First-principles data

* Sr3Fe2O5 (space group Immm): r2SCAN net magnetization 0.7 Bohr magnetons per atom
* α-MgCl2 (space group #166), ε_biax = -1.2% in the (0001) plane: PBE+D3(BJ) min. optical phonon freq. at Γ (imag. as negative) 158.3 cm^-1
* ZnSiN2 (space group R3m), at 9 GPa: PBE+D3(BJ) (remark: doubtful) static k value 10
* SnWSe4 (space group #10), under 4 GPa: PBE DOS within ~0.2 eV of EF 0.402 states/eV per atom